Calculated properties

the reaction Mo(C6H6)2* → Mo(cyclo[CCHCHCHCHCH])(C6H6)* + H* on Mo(110) precovered with 4.6 O per nm² (1.75 nm² cell) was studied in r2SCAN+rVV10//rev-vdW-DF2 (remark: the same calculation in rev-vdW-DF2 missed its lab check on clean surfaces' barriers; any barrier to entering the layer is left out), where its saddle-point energy with respect to the gaseous reactant equals -1.35 eV.
the decomposition of adsorbed Rh(acac)3 to adsorbed Rh(acac)2 and adsorbed acetylacetonate on the rhodium (111) surface precovered with 5.1 oxygen atoms per square nanometer (1.57 nm² cell, acac: acetylacetonate) was studied in rev-vdW-DF2 (remark: this method missed its lab check on clean surfaces' barriers; any barrier to entering the layer is left out; DFT didn't follow the whole path), where its saddle-point energy with respect to the gaseous reactant equals -0.47 eV.